{"compound": "InPt6Cr", "space_group": "#123", "method": "MACE-MPA-0 (machine-learned potential)", "shear modulus (Hill average) [GPa]": 71.85, "Young's modulus (Hill average) [GPa]": 193.6, "elastic constant C11 [GPa]": 285.7, "elastic constant C12 [GPa]": 170.7, "elastic constant C13 [GPa]": 176.6, "elastic constant C33 [GPa]": 281.1}
{"compound": "ZrSn3S6Te2", "space_group": "P3m1", "method": "r2SCAN+D3(BJ)", "density [g/cm³]": 4.959, "mean distance to the nearest neighbour [Å]": 2.636, "lattice constant a [Å]": 3.748, "lattice constant c [Å]": 24.63, "mean distance from the Zr site to its 3 nearest neighbours [Å]": 2.535}